First-principles data

compound  system  functional  remark  overall permeation barrier along the optimal minimum-energy path (MEP) through the glass, referenced to the isolated gas species [eV]  E_a for diffusion (highest transition state on the easiest route through the glass vs. the most stable site) [eV]
TiSi2O6 with an amorphous structure  one NH3 molecule, at one cell's bottleneck, in a ring of 1 Ti, 5 Si and 6 O atoms, centred 1.66 Å from the nearest atom of the undisturbed glass, closest contact H to O 1.76 Å  r²SCAN on r²SCAN+rVV10 geometries  not checked against measurements; a learned potential made the glass; one of the path's saddles is unconfirmed, so the barrier may be too low; a lower path may be missing  0.55  1.33